DFT results

## B2 Hf1 in #191, Si_Hf
r2SCAN results
remark: not checked against measurements; may not be converged with the cell's size
Si impurity formation energy, referenced to bulk Si and bulk Hf: 6.59 eV

## an extra Ir atom in amorphous TiSi2O6, charge +3, Fermi level at mid-gap, mean over cells' lowest sites
r2SCAN results
remark: not checked against measurements; a learned potential made the glass; the glass settled further in some cells
insertion energy relative to bulk Ir: 4.61 eV
solution energy relative to an isolated Ir atom: -2.49 eV

## N1 Ti1 in #225, In_N, rich limits from the elemental reference phases or the onset of spontaneous vacancy formation, neglecting secondary compound phases
RPBE on r2SCAN geometries results
remark: not checked against measurements
solution energy of In under Ti-rich conditions, relative to bulk In: 8.39 eV
solution energy of In under N-rich conditions, relative to bulk In: 10.15 eV

## amorphous As2Se3, one Ar atom, at one cell's lowest site, centred 2.79 Å from the nearest atom of the undisturbed glass, closest contact Ar to Se 3.57 Å
r2SCAN+rVV10 results
remark: not checked against measurements; a learned potential made the glass
gas insertion energy E_ins (w.r.t. the free gas, negative for binding): -0.16 eV
zero-point energy (ZPE) contribution to the energy of solution: 0.01 eV

## C1 Zr1 in #225, F trapped at a vacancy of C, vacancy creation plus F insertion beside 6 Zr, HF dissociating to supply F and give off H2, removed C at the pure element's chemical potential
RPBE on rescaled r2SCAN geometries results
remark: not checked against measurements
dissolution energy neglecting zero-point vibrations: -0.61 eV
impurity solution energy after r2SCAN zero-point correction: -0.67 eV

## amorphous La2Si2O7, one Ne atom, at one cell's lowest site, centred 2.68 Å from the nearest atom of the undisturbed glass, closest contact Ne to O 2.73 Å
PBE0-D3(BJ) on r2SCAN+rVV10 geometries results
remark: not checked against measurements; a learned potential made the glass
gas insertion energy E_ins (w.r.t. the free gas, negative for binding): 0.00 eV

## C1 W2 in #162, Zn_W, rich limits from the elemental reference phases or the onset of spontaneous vacancy formation, neglecting secondary compound phases
optB86b-vdW on r2SCAN geometries results
remark: not checked against measurements
solution energy of Zn under W-rich conditions, relative to bulk Zn: 1.29 eV
solution energy of Zn under C-rich conditions, relative to bulk Zn: 1.21 eV

## Ni2 Si1 in #62, Pt_Ni, lowest-energy inequivalent site
RPBE on r2SCAN geometries results
remark: not checked against measurements
Pt impurity formation energy, referenced to bulk Pt and bulk Ni: 0.05 eV